Computed values

According to GGA-PBEsol, a neutral Ge antisite on the Si site (next to 1 Ge and 3 Si) in ordered Sn₀.₂₅Si₀.₂₅Ge₀.₅ [P3m1, no. 156] (32-atom cell, from the pure elements) has an E_form of -0.10 eV. At the HSE06 level, the (010) surface of Ta4CN [C2/m] (6.2 Å film) (remark: doubtful: it includes the strain energy of another functional's geometry) shows a surface energy γ of 3.53 J m-2. According to WC, Ag18 Ca9 Cd2 Ga16 [Cm, no. 8] (middle pair) (remark: doubtful: it includes the strain energy of another functional's geometry) has an E(pair) − E(isolated defects) of 0.026 eV. At the GGA-PBEsol level, Ta incorporated on the Al sublattice (6-fold site) in Al3 Cu2 [P3̄m1, no. 164] (1 in 27) shows a ΔE_sub of 1.95 eV. At the GGA-PBEsol level, Cu2 La1 Lu1 O6 [R32, no. 155] shows a volume of 10.9 Å3/atom. At the HISS+SOC level, Co1 Hf1 Ru1 Sc1 [F4̄3m, no. 216] shows a computed band-gap energy of 0.00 eV. According to EAM (force field), a (1 1 0) slab of Ti1 W4 [I4/m, no. 87] (5.0 Å film) has a surface energy γ of 3.18 J m-2. According to N12, Na4LiSbO5 [Cm] has an enthalpy of mixing ΔH_mix from the C2/m end members Li₅SbO₅ and Na₅SbO₅ of 34.10 meV per atom. At the r²SCAN level, a (101̄0) slab of Ga3 Ni1 Ru2 Zr3 [P6̄2m, no. 189] (18.4 Å film) shows a WF of 3.95 eV. At the r²SCAN level, a neutral Al monovacancy (next to 4 Al, 2 B and 8 Ru) in Al3 B2 Ru4 [P4/mmm, no. 123] (36-atom cell) shows a DOS near E_F (about ±0.4 eV) of 0.376 states/eV per atom. According to PBEsol+D3, a (112̄0) slab of AgGaTe₂ (silver gallium telluride) [R3m, no. 160] (11.1 Å film) has an EA of 4.62 eV. According to GGA-PBEsol, a neutral Hf vacancy (site 3 of 3) in a sheet of Hf2SSe3 (36-atom cell) (remark: doubtful: the moment doesn't fit the electron count, so bands are partly filled on this k-mesh) has a total magnetic moment per cell of 1.558 μB and a maximum local spin moment of 0.215 μB. According to LDA, a (1 0 0) slab of Mg1 Rh2 Zn2 [P4/mbm, no. 127] (6.9 Å film) has a WF of 4.63 eV. At the r²SCAN level, Cu substituting for Rh in RhPd7 [Fm-3m] (1 in 4) shows a DOS near E_F (about ±0.4 eV) of 1.592 states/eV per atom. According to r2SCAN+D3(BJ), a (112̄0) slab of N4 Nb1 Ta2 Zr1 [P6̄m2, no. 187] (7.5 Å film) has a WF of 3.99 eV. According to PBEsol+SOC, the (100) surface of ScFeSi [I4/mmm] (3.8 Å film) has a DOS near E_F (about ±0.2 eV) of 1.078 states/eV per atom, a maximum local spin moment of 2.109 μB and a max. abs. orbital moment on a single atom of 0.080 μB.